Relaxed structures from a DFT study of O on C's site near the interface of SiO2 on the polar faces of 4H-SiC

They can include metastable forms and reference structures, such as a clean host or a free molecule. Learned potentials proposed many of the starting structures, and made any amorphous part.

A periodic cell (C90H8O64Si120), relaxed in r2SCAN:
282
Lattice="11.0972 0 0 -0.4268 11.089 0 -0.8096 0.6209 25.9901" pbc="T T T"
C 4.056 4.619 0.499
C 3.167 7.608 0.621
C 10.842 0.097 0.749
C 7.956 1.027 0.723
C 4.924 1.612 0.658
C 1.881 2.368 0.748
C 0.967 5.285 0.719
C 6.154 6.85 0.689
C 8.275 9.01 0.686
C 10.01 3.037 0.776
C 7.028 3.872 0.765
C 9.178 6.051 0.805
C 0.18 8.273 0.799
C 5.299 9.8 0.781
C 2.312 10.543 0.756
Si 3.619 2.882 1.234
Si 2.749 5.832 1.163
Si 6.593 2.159 1.345
Si 5.736 5.115 1.28
Si 7.851 7.307 1.34
Si 4.874 8.068 1.317
Si 1.892 8.801 1.33
Si 7.035 10.307 1.254
Si 1.448 0.649 1.364
Si 0.601 3.563 1.379
Si 8.732 4.3 1.383
Si -0.231 6.567 1.427
Si 9.978 9.487 1.365
Si 4.026 11.019 1.37
Si 9.626 1.352 1.488
C 2.746 5.822 3.119
C 1.458 0.655 3.239
C 6.587 2.133 3.225
C 3.616 2.878 3.155
C 5.727 5.1 3.173
C 7.87 7.308 3.224
C 4.873 8.052 3.218
C 1.901 8.783 3.236
C 9.999 9.508 3.248
C 7.036 10.297 3.171
C 9.594 1.376 3.322
C 0.615 3.594 3.257
C 8.729 4.342 3.255
C -0.229 6.555 3.28
C 4.024 10.993 3.281
Si 5.308 3.378 3.834
Si 2.339 4.103 3.834
Si 7.434 5.581 3.848
Si 4.444 6.309 3.812
Si 1.486 7.04 3.843
Si 6.594 8.566 3.82
Si 3.595 9.257 3.811
Si 6.179 0.41 3.861
Si 3.167 1.163 3.855
Si 0.202 1.883 3.917
Si 8.288 2.62 3.902
Si 10.438 4.825 3.889
Si 9.577 7.793 3.88
Si 0.614 10.021 3.863
Si 8.725 10.741 3.891
O 3.534 9.005 5.623
C 6.228 0.4 5.719
C 3.124 1.182 5.718
C 5.322 3.412 5.711
C 2.351 4.114 5.738
C 7.443 5.597 5.739
C 4.446 6.329 5.718
C 1.484 7.055 5.739
C 6.553 8.571 5.721
C 0.193 1.885 5.79
C 8.285 2.632 5.775
C 10.443 4.84 5.766
C 9.576 7.806 5.761
C 0.659 10.016 5.757
C 8.734 10.743 5.772
Si 1.482 0.669 6.403
Si 9.566 1.401 6.387
Si 6.525 2.135 6.417
Si 3.67 2.854 6.424
Si 0.65 3.618 6.381
Si 8.724 4.35 6.373
Si 5.736 5.102 6.357
Si 2.755 5.815 6.385
Si -0.232 6.562 6.371
Si 7.855 7.322 6.362
Si 4.904 8.001 6.365
Si 1.858 8.75 6.383
Si 10.017 9.525 6.397
Si 7.018 10.278 6.397
Si 4.614 0.545 6.626
C 8.734 4.371 8.25
C 5.726 5.117 8.243
C -0.211 6.587 8.244
C 7.861 7.343 8.234
C 4.87 8.081 8.229
C 1.931 8.807 8.242
C 1.488 0.676 8.291
C 9.585 1.393 8.259
C 6.624 2.149 8.295
C 3.593 2.922 8.319
C 0.64 3.632 8.259
C 2.757 5.853 8.279
C 10.018 9.541 8.277
C 7.016 10.288 8.286
C 4.035 11.006 8.362
Si 9.163 6.121 8.829
Si 7.884 0.934 8.93
Si 4.893 1.681 8.895
Si 1.911 2.418 8.938
Si 10.037 3.113 8.854
Si 7.005 3.87 8.854
Si 4.027 4.622 8.934
Si 1.053 5.347 8.913
Si 6.163 6.836 8.878
Si 3.187 7.57 8.915
Si 0.201 8.306 8.89
Si 8.299 9.056 8.905
Si 5.31 9.792 8.929
Si 2.339 10.531 8.922
Si -0.656 11.277 8.91
C 10.05 3.106 10.717
C 6.986 3.87 10.704
C 9.163 6.132 10.678
C 7.881 0.931 10.839
C 1.906 2.418 10.843
C 4.04 4.629 10.839
C 1.053 5.352 10.823
C 6.163 6.848 10.779
C 3.194 7.583 10.818
C 0.203 8.307 10.783
C 8.301 9.057 10.799
C 5.316 9.792 10.831
C 2.324 10.534 10.808
C -0.665 11.285 10.802
C 4.884 1.676 10.877
Si 8.733 4.367 11.116
Si 1.473 0.686 11.421
Si 5.772 5.109 11.403
Si -0.254 6.572 11.4
Si 7.882 7.313 11.392
Si 1.901 8.814 11.427
Si 10.019 9.555 11.4
Si 9.588 1.436 11.463
Si 6.601 2.178 11.46
Si 3.608 2.911 11.509
Si 0.604 3.63 11.466
Si 2.765 5.856 11.464
Si 4.903 8.076 11.471
Si 7.024 10.29 11.451
Si 4.027 11.023 11.476
C 8.743 4.352 12.841
C 1.478 0.688 13.279
C 5.817 5.096 13.285
C -0.283 6.548 13.304
C 7.9 7.283 13.29
C 1.879 8.807 13.301
C 10.019 9.569 13.272
C 7.023 10.289 13.34
C 9.587 1.464 13.444
C 6.624 2.19 13.4
C 0.566 3.638 13.422
C 2.782 5.873 13.371
C 4.919 8.066 13.414
C 4.021 10.992 13.406
C 3.583 2.935 13.478
Si 7.638 5.451 13.814
Si 8.358 2.892 13.898
Si 10.198 4.807 13.866
Si 4.553 6.311 13.937
Si 1.421 7.086 13.908
Si 9.597 7.827 13.855
Si 0.62 10.056 13.897
Si 8.731 10.789 13.941
Si 6.169 0.44 13.973
Si 3.166 1.159 13.973
Si 0.228 1.886 14.007
Si 5.349 3.424 13.976
Si 6.662 8.538 13.974
Si 3.558 9.23 14.04
Si 2.248 4.206 14.054
C 8.724 4.425 15.165
H 1.255 7.161 15.355
O 9.538 7.957 15.488
O 0.671 10.221 15.546
O 6.051 0.436 15.591
O 2.961 1.034 15.607
O 5.512 3.637 15.611
O 4.784 6.176 15.57
O 6.988 8.573 15.61
O 8.738 10.529 15.575
O 0.432 1.671 15.67
O 1.99 4.493 15.673
O 3.326 8.95 15.659
Si 8.487 9.018 16.142
Si 1.534 0.555 16.233
H 8.704 4.467 16.252
Si 5.182 4.925 16.535
H 10.396 1.75 17.104
Si 2.395 5.14 17.11
O 2.437 6.757 17.111
Si 3.078 8.252 17.118
Si 6.217 0.751 17.151
O 7.441 1.791 17.318
O 3.876 4.577 17.425
O 6.272 5.293 17.667
O 8.755 8.965 17.711
O 4.88 1.454 17.756
O 4.541 8.182 17.791
O 1.222 11.514 17.836
O 6.082 10.41 17.872
O 10.007 1.527 17.962
O 2.091 9.114 18.072
O 1.495 4.585 18.336
Si 8.597 2.154 18.388
O 8.718 3.776 18.524
Si 5.577 9.07 18.639
O 8.947 6.484 18.701
Si 8.389 7.99 18.942
Si 1.476 10.333 18.945
O 6.777 8.069 19.052
Si 4.554 2.218 19.152
O 2.989 2.601 19.284
Si 5.879 5.045 19.262
O 5.486 3.488 19.42
Si 8.698 5.08 19.487
Si 1.878 3.702 19.656
H 4.829 5.938 19.74
O 0.061 10.021 19.652
O 8.145 1.451 19.778
O 4.849 9.558 19.983
O 7.226 5.236 20.144
O 0.522 2.995 20.198
O 2.5 10.674 20.176
O 4.965 1.168 20.304
O 9.045 8.588 20.28
O 9.799 4.873 20.646
Si 4.054 10.768 20.674
Si 10.088 9.696 20.817
O 2.431 4.648 20.882
Si 8.659 1.167 21.277
Si -0.523 3.603 21.293
O 9.248 10.989 21.312
O 9.512 2.478 21.725
O 1.051 6.698 21.753
O -0.233 9.028 22.076
O 7.345 0.929 22.216
Si 1.646 5.245 22.175
O 4.513 10.664 22.227
O 0.402 4.218 22.498
Si 0.188 7.636 22.753
Si 5.618 11.515 23.07
O 9.961 6.792 23.198
O 2.528 5.502 23.51
O 5.217 1.554 23.847
O 1.134 7.909 24.047
O 8.831 4.451 24.093
O 4.104 3.683 24.236
O 9.768 2.022 24.308
O 5.077 5.975 24.308
O 3.932 8.167 24.261
O 6.675 8.229 24.267
O 2.388 10.104 24.334
O 8.706 10.362 24.319
O 6.156 10.636 24.303
O -0.003 11.219 24.331
O 2.615 1.571 24.369
Si 9.588 5.868 24.464
Si 3.674 5.162 24.606
Si 4.068 2.186 24.76
Si 5.318 7.499 24.809
Si 2.438 8.547 24.759
Si 7.315 9.654 24.824
Si 1.496 11.304 24.901
Si 9.627 11.614 24.876
Si 8.799 3.111 25.037
O 7.447 2.127 25.316
O -0.096 5.653 25.279
O 8.548 6.755 25.347
H 0.99 3.007 25.643
H 6.254 4.477 25.661
H -0.641 8.847 25.694
H 4.447 10.439 25.678

A periodic cell (C90H8O64Si120), relaxed in r2SCAN:
282
Lattice="11.0972 0 0 -0.4268 11.089 0 -0.8096 0.6209 25.9901" pbc="T T T"
C 4.073 4.636 0.494
C 4.944 1.637 0.644
C 3.183 7.629 0.626
C 7.973 1.044 0.728
C 1.895 2.388 0.745
C 0.982 5.304 0.716
C 6.167 6.865 0.691
C 8.29 9.028 0.691
C 10.861 0.114 0.754
C 10.024 3.053 0.779
C 7.045 3.894 0.769
C 9.197 6.071 0.803
C 0.207 8.295 0.817
C 5.318 9.819 0.778
C 2.332 10.563 0.758
Si 3.634 2.901 1.224
Si 2.764 5.85 1.159
Si 6.61 2.179 1.34
Si 5.748 5.13 1.284
Si 7.865 7.322 1.338
Si 4.891 8.087 1.318
Si 7.052 10.324 1.262
Si 4.048 11.046 1.35
Si 1.467 0.67 1.365
Si 0.614 3.583 1.379
Si 8.751 4.322 1.384
Si -0.212 6.586 1.431
Si 1.92 8.825 1.355
Si 9.997 9.503 1.375
Si 9.645 1.367 1.491
C 2.762 5.84 3.108
C 1.478 0.677 3.24
C 6.607 2.157 3.227
C 3.629 2.897 3.153
C 5.735 5.115 3.186
C 7.883 7.318 3.214
C 4.895 8.076 3.22
C 7.053 10.314 3.184
C 4.054 11.038 3.245
C 9.613 1.389 3.325
C 0.626 3.615 3.256
C 8.746 4.362 3.256
C -0.207 6.577 3.28
C 1.944 8.815 3.276
C 10.017 9.522 3.251
Si 3.186 1.181 3.841
Si 5.317 3.389 3.834
Si 2.347 4.124 3.816
Si 7.448 5.596 3.849
Si 4.451 6.337 3.808
Si 6.62 8.574 3.826
Si 3.652 9.318 3.814
Si 6.2 0.438 3.852
Si 0.219 1.902 3.919
Si 8.314 2.637 3.888
Si 10.454 4.852 3.905
Si 1.512 7.061 3.854
Si 9.588 7.803 3.882
Si 0.63 10.042 3.881
Si 8.746 10.751 3.911
O 3.895 9.387 5.626
C 6.186 0.426 5.745
C 3.197 1.135 5.744
C 5.311 3.388 5.735
C 2.353 4.114 5.728
C 7.438 5.593 5.74
C 4.444 6.377 5.714
C 1.506 7.013 5.715
C 9.551 7.796 5.743
C 6.6 8.573 5.727
C 0.608 10.087 5.737
C 0.211 1.903 5.791
C 8.304 2.631 5.766
C 10.439 4.859 5.776
C 8.734 10.745 5.785
Si 1.479 0.667 6.405
Si 9.588 1.385 6.388
Si 6.6 2.153 6.377
Si 3.618 2.885 6.386
Si 0.632 3.639 6.383
Si 8.736 4.363 6.374
Si 5.732 5.119 6.36
Si 2.76 5.838 6.385
Si -0.219 6.634 6.414
Si 7.87 7.32 6.362
Si 4.946 8.047 6.366
Si 10.048 9.476 6.439
Si 7.041 10.285 6.4
Si 4.08 11.078 6.385
Si 1.303 8.618 6.627
C 5.716 5.112 8.239
C 7.857 7.333 8.239
C 4.87 8.08 8.23
C 4.027 11 8.249
C 1.475 0.662 8.292
C 9.574 1.397 8.259
C 6.577 2.126 8.256
C 3.609 2.879 8.28
C 0.643 3.62 8.261
C 8.717 4.354 8.251
C 2.752 5.841 8.28
C -0.234 6.536 8.287
C 9.974 9.556 8.317
C 7.003 10.282 8.286
C 1.93 8.8 8.358
Si 6.986 3.858 8.84
Si 9.152 6.102 8.846
Si 7.875 0.918 8.918
Si 4.879 1.65 8.927
Si 1.901 2.394 8.926
Si 10.033 3.11 8.854
Si 4.024 4.607 8.919
Si 1.038 5.336 8.927
Si 6.16 6.832 8.879
Si 3.183 7.566 8.925
Si 0.171 8.29 8.853
Si 8.285 9.053 8.92
Si 5.305 9.786 8.92
Si 2.327 10.516 8.923
Si -0.679 11.265 8.922
C 10.041 3.097 10.718
C 6.973 3.847 10.691
C 9.141 6.118 10.692
C 7.87 0.921 10.829
C 1.898 2.407 10.833
C 4.028 4.605 10.825
C 1.044 5.341 10.835
C 6.149 6.833 10.779
C 3.186 7.562 10.828
C 0.17 8.29 10.794
C 8.278 9.043 10.812
C 5.296 9.782 10.822
C 2.319 10.527 10.809
C -0.676 11.275 10.813
C 4.871 1.642 10.858
Si 8.721 4.354 11.116
Si 1.463 0.674 11.421
Si 5.759 5.092 11.393
Si -0.271 6.567 11.406
Si 7.866 7.299 11.402
Si 1.872 8.793 11.416
Si 10.005 9.535 11.406
Si 7.009 10.278 11.449
Si 9.58 1.426 11.463
Si 6.596 2.161 11.453
Si 3.591 2.896 11.5
Si 0.595 3.622 11.467
Si 2.754 5.84 11.466
Si 4.887 8.059 11.47
Si 4.008 10.994 11.484
C 8.726 4.335 12.84
C 1.467 0.676 13.279
C 5.803 5.08 13.275
C -0.298 6.53 13.315
C 7.885 7.269 13.3
C 1.866 8.794 13.298
C 10.003 9.559 13.281
C 7.008 10.279 13.338
C 9.573 1.452 13.443
C 6.607 2.174 13.387
C 0.555 3.623 13.423
C 2.774 5.856 13.373
C 4.908 8.054 13.414
C 4.01 10.978 13.406
C 3.574 2.917 13.465
Si 7.624 5.436 13.813
Si 8.343 2.876 13.896
Si 10.183 4.791 13.868
Si 4.543 6.298 13.933
Si 1.408 7.072 13.908
Si 9.584 7.814 13.863
Si 0.607 10.042 13.897
Si 8.718 10.777 13.943
Si 6.157 0.427 13.972
Si 3.154 1.145 13.97
Si 0.215 1.872 14.007
Si 5.337 3.411 13.967
Si 6.649 8.527 13.979
Si 3.543 9.214 14.038
Si 2.238 4.192 14.053
C 8.703 4.403 15.165
H 1.254 7.148 15.356
O 9.522 7.949 15.496
O 0.666 10.21 15.547
O 6.046 0.436 15.59
O 2.954 1.028 15.604
O 5.5 3.621 15.601
O 4.787 6.163 15.565
O 6.974 8.57 15.614
O 8.719 10.526 15.578
O 0.422 1.658 15.67
O 1.991 4.473 15.673
O 3.32 8.941 15.658
Si 8.474 9.014 16.146
Si 1.528 0.544 16.232
H 8.682 4.444 16.251
Si 5.181 4.91 16.529
H 10.395 1.742 17.101
Si 2.396 5.129 17.108
O 2.439 6.745 17.107
Si 3.077 8.242 17.117
Si 6.215 0.748 17.151
O 7.44 1.787 17.319
O 3.877 4.566 17.423
O 6.274 5.276 17.658
O 8.748 8.969 17.714
O 4.878 1.454 17.755
O 4.541 8.175 17.788
O 1.225 11.505 17.834
O 6.076 10.407 17.872
O 10.007 1.524 17.961
O 2.092 9.103 18.075
O 1.496 4.578 18.337
Si 8.599 2.154 18.385
O 8.723 3.776 18.518
Si 5.575 9.065 18.638
O 8.95 6.487 18.701
Si 8.388 7.991 18.946
Si 1.478 10.325 18.944
O 6.775 8.065 19.054
Si 4.554 2.214 19.153
O 2.991 2.598 19.29
Si 5.882 5.038 19.255
O 5.487 3.482 19.422
Si 8.702 5.08 19.483
O 0.061 10.016 19.648
Si 1.88 3.701 19.659
H 4.832 5.935 19.727
O 8.148 1.458 19.778
O 4.846 9.55 19.983
O 7.228 5.232 20.137
O 0.525 2.996 20.204
O 2.501 10.669 20.177
O 4.968 1.161 20.301
O 9.045 8.59 20.283
O 9.802 4.875 20.643
Si 4.055 10.762 20.675
Si 10.09 9.698 20.816
O 2.434 4.652 20.882
Si 8.666 1.172 21.275
Si -0.52 3.608 21.296
O 9.254 10.994 21.308
O 9.516 2.483 21.729
O 1.063 6.709 21.754
O -0.226 9.037 22.076
O 7.351 0.931 22.212
Si 1.652 5.254 22.175
O 4.521 10.662 22.227
O 0.407 4.229 22.498
Si 0.202 7.648 22.754
Si 5.626 11.519 23.065
O 9.974 6.803 23.196
O 2.536 5.512 23.508
O 5.226 1.565 23.835
O 1.147 7.926 24.049
O 8.841 4.465 24.096
O 4.123 3.702 24.22
O 9.78 2.038 24.313
O 5.09 5.992 24.303
O 3.942 8.183 24.265
O 6.688 8.246 24.273
O 2.402 10.122 24.334
O 8.719 10.38 24.324
O 6.168 10.65 24.304
O 0.01 11.236 24.333
O 2.627 1.589 24.369
Si 9.602 5.882 24.464
Si 3.689 5.178 24.599
Si 4.083 2.207 24.747
Si 5.33 7.515 24.812
Si 2.449 8.566 24.763
Si 7.328 9.672 24.829
Si 1.509 11.322 24.902
Si 9.642 11.63 24.881
Si 8.811 3.127 25.041
O 7.458 2.143 25.32
O -0.082 5.665 25.277
O 8.565 6.773 25.346
H 1.002 3.03 25.64
H 6.267 4.502 25.664
H -0.595 8.877 25.711
H 4.477 10.451 25.675

A periodic cell (C90H8O64Si120, charge +1, net moment 1 μB), relaxed in r2SCAN:
282
Lattice="11.0972 0 0 -0.4268 11.089 0 -0.8096 0.6209 25.9901" pbc="T T T"
C 4.072 4.637 0.496
C 4.946 1.64 0.638
C 3.186 7.627 0.627
C 7.975 1.043 0.724
C 0.984 5.302 0.719
C 6.175 6.863 0.689
C 8.294 9.027 0.692
C 10.863 0.112 0.756
C 1.896 2.382 0.753
C 10.025 3.052 0.778
C 7.047 3.894 0.765
C 9.202 6.07 0.805
C 0.211 8.294 0.824
C 5.321 9.819 0.771
C 2.333 10.562 0.759
Si 3.636 2.901 1.219
Si 2.764 5.852 1.158
Si 6.611 2.18 1.331
Si 5.75 5.13 1.277
Si 7.872 7.322 1.336
Si 4.899 8.084 1.305
Si 7.053 10.324 1.252
Si 4.052 11.051 1.336
Si 1.468 0.662 1.369
Si 0.615 3.58 1.373
Si 8.752 4.32 1.376
Si -0.209 6.585 1.431
Si 1.926 8.824 1.353
Si 9.998 9.502 1.37
Si 9.647 1.367 1.484
C 2.759 5.843 3.122
C 6.609 2.16 3.223
C 3.629 2.897 3.154
C 5.737 5.115 3.185
C 7.893 7.318 3.223
C 4.907 8.071 3.205
C 7.052 10.315 3.181
C 4.059 11.047 3.231
C 1.478 0.666 3.255
C 9.614 1.39 3.323
C 0.628 3.61 3.256
C 8.747 4.361 3.253
C -0.204 6.574 3.287
C 1.953 8.815 3.286
C 10.018 9.52 3.256
Si 6.202 0.443 3.843
Si 3.19 1.18 3.835
Si 5.318 3.39 3.829
Si 2.347 4.122 3.814
Si 7.449 5.595 3.844
Si 4.455 6.338 3.802
Si 6.626 8.573 3.82
Si 3.679 9.325 3.781
Si 0.219 1.898 3.915
Si 8.313 2.638 3.88
Si 10.454 4.844 3.888
Si 1.508 7.065 3.858
Si 9.596 7.803 3.883
Si 0.628 10.031 3.886
Si 8.743 10.754 3.893
O 4.001 9.416 5.57
C 6.193 0.438 5.742
C 3.192 1.131 5.741
C 5.31 3.388 5.734
C 2.349 4.116 5.729
C 7.44 5.596 5.739
C 4.438 6.38 5.71
C 6.62 8.568 5.726
C 0.209 1.893 5.791
C 8.304 2.633 5.762
C 10.435 4.837 5.768
C 1.469 7.035 5.752
C 9.588 7.802 5.768
C 0.586 10.039 5.777
C 8.721 10.76 5.774
Si 1.476 0.66 6.411
Si 9.583 1.397 6.388
Si 6.6 2.158 6.377
Si 3.617 2.885 6.384
Si 0.637 3.625 6.385
Si 8.724 4.357 6.374
Si 5.728 5.12 6.358
Si 2.757 5.837 6.391
Si -0.238 6.558 6.385
Si 7.88 7.319 6.366
Si 4.961 8.046 6.359
Si 9.986 9.528 6.411
Si 7.03 10.287 6.399
Si 4.091 11.086 6.379
Si 1.678 8.724 6.507
C 8.718 4.354 8.249
C 5.712 5.114 8.237
C 7.85 7.332 8.238
C 4.857 8.085 8.226
C 4.021 10.99 8.246
C 1.471 0.664 8.293
C 9.571 1.391 8.258
C 6.573 2.126 8.255
C 3.604 2.877 8.278
C 0.637 3.625 8.261
C 2.748 5.839 8.28
C -0.232 6.572 8.259
C 1.861 8.781 8.345
C 9.993 9.532 8.292
C 7.006 10.282 8.284
Si 6.982 3.859 8.844
Si 9.145 6.106 8.843
Si 7.869 0.92 8.923
Si 4.874 1.648 8.932
Si 1.898 2.397 8.932
Si 10.03 3.105 8.86
Si 4.022 4.604 8.923
Si 1.038 5.342 8.925
Si 6.151 6.832 8.883
Si 3.168 7.561 8.926
Si 0.155 8.287 8.943
Si 8.282 9.046 8.917
Si 5.305 9.785 8.924
Si 2.312 10.515 8.924
Si -0.677 11.263 8.921
C 10.038 3.094 10.718
C 6.969 3.848 10.691
C 9.143 6.116 10.687
C 7.866 0.921 10.829
C 1.894 2.406 10.833
C 4.023 4.605 10.824
C 1.036 5.342 10.83
C 6.145 6.833 10.778
C 3.18 7.565 10.825
C 0.163 8.288 10.822
C 8.278 9.044 10.806
C 5.294 9.782 10.821
C 2.315 10.521 10.806
C -0.681 11.271 10.808
C 4.866 1.641 10.858
Si 8.717 4.351 11.119
Si 1.458 0.673 11.423
Si 5.755 5.092 11.397
Si -0.278 6.554 11.425
Si 7.863 7.298 11.403
Si 1.877 8.795 11.433
Si 9.993 9.542 11.422
Si 9.574 1.425 11.469
Si 6.591 2.161 11.458
Si 3.587 2.896 11.506
Si 0.59 3.619 11.472
Si 2.75 5.84 11.468
Si 4.885 8.06 11.475
Si 7.005 10.279 11.453
Si 4.007 10.994 11.489
C 8.723 4.335 12.841
C 1.463 0.674 13.276
C 5.8 5.08 13.274
C -0.303 6.528 13.322
C 7.882 7.269 13.297
C 1.863 8.794 13.304
C 9.998 9.559 13.286
C 7.004 10.279 13.338
C 9.569 1.451 13.443
C 6.603 2.174 13.387
C 0.551 3.623 13.421
C 2.769 5.857 13.37
C 4.904 8.054 13.412
C 4.006 10.977 13.405
C 3.57 2.917 13.465
Si 7.62 5.435 13.815
Si 8.338 2.876 13.899
Si 10.178 4.788 13.874
Si 4.54 6.297 13.937
Si 1.406 7.07 13.916
Si 9.578 7.813 13.871
Si 0.603 10.044 13.905
Si 6.153 0.426 13.977
Si 3.15 1.144 13.973
Si 0.213 1.871 14.009
Si 5.333 3.411 13.972
Si 6.646 8.526 13.981
Si 3.542 9.213 14.046
Si 8.712 10.778 13.95
Si 2.233 4.193 14.057
C 8.698 4.402 15.166
H 1.25 7.147 15.362
O 9.516 7.948 15.499
O 0.662 10.213 15.549
O 6.042 0.435 15.591
O 2.95 1.026 15.603
O 5.498 3.624 15.601
O 4.784 6.162 15.563
O 6.97 8.568 15.612
O 8.713 10.524 15.581
O 0.423 1.66 15.667
O 1.982 4.479 15.671
O 3.317 8.938 15.661
Si 1.525 0.546 16.24
Si 8.467 9.014 16.155
H 8.675 4.442 16.252
Si 5.177 4.912 16.535
H 10.397 1.758 17.11
Si 2.389 5.13 17.112
O 2.434 6.746 17.104
Si 3.074 8.242 17.126
Si 6.213 0.746 17.156
O 7.44 1.784 17.316
O 3.87 4.564 17.419
O 6.269 5.279 17.66
O 8.743 8.969 17.719
O 4.877 1.451 17.758
O 4.539 8.173 17.79
O 1.223 11.509 17.838
O 6.075 10.401 17.87
O 10.005 1.526 17.964
O 2.089 9.108 18.075
O 1.49 4.575 18.337
Si 8.596 2.157 18.386
O 8.719 3.779 18.513
Si 5.573 9.062 18.643
O 8.948 6.487 18.701
Si 1.476 10.327 18.95
Si 8.385 7.989 18.953
O 6.773 8.063 19.058
Si 4.553 2.213 19.157
O 2.989 2.597 19.29
Si 5.881 5.039 19.26
O 5.487 3.482 19.419
Si 8.7 5.08 19.482
O 0.057 10.018 19.647
Si 1.878 3.698 19.661
H 4.829 5.934 19.731
O 8.146 1.462 19.78
O 4.843 9.551 19.985
O 7.228 5.232 20.139
O 0.525 2.992 20.209
O 2.498 10.67 20.181
O 4.967 1.162 20.306
O 9.044 8.589 20.289
O 9.802 4.873 20.641
Si 4.053 10.763 20.677
Si 10.087 9.7 20.817
O 2.432 4.653 20.881
Si 8.665 1.175 21.276
Si -0.521 3.608 21.297
O 9.252 10.996 21.311
O 9.514 2.484 21.736
O 1.064 6.715 21.752
O -0.226 9.044 22.079
O 7.353 0.931 22.216
Si 1.649 5.257 22.171
O 4.519 10.661 22.231
O 0.403 4.235 22.499
Si 0.203 7.654 22.75
Si 5.626 11.518 23.062
O 9.977 6.807 23.198
O 2.533 5.52 23.508
O 5.229 1.564 23.838
O 8.84 4.47 24.1
O 1.145 7.929 24.051
O 4.117 3.704 24.217
O 9.787 2.039 24.317
O 5.093 5.989 24.306
O 3.946 8.181 24.27
O 6.695 8.243 24.272
O 2.41 10.123 24.339
O 8.722 10.378 24.327
O 6.168 10.65 24.307
O 0.012 11.23 24.335
O 2.624 1.591 24.372
Si 9.607 5.885 24.462
Si 3.686 5.181 24.592
Si 4.083 2.208 24.739
Si 5.336 7.512 24.805
Si 2.451 8.564 24.758
Si 7.33 9.671 24.823
Si 1.511 11.32 24.898
Si 9.644 11.629 24.877
Si 8.813 3.127 25.035
O 7.462 2.142 25.319
O -0.079 5.661 25.282
O 8.577 6.781 25.351
H 1.001 3.012 25.647
H 6.267 4.505 25.66
H -0.589 8.874 25.717
H 4.482 10.452 25.668
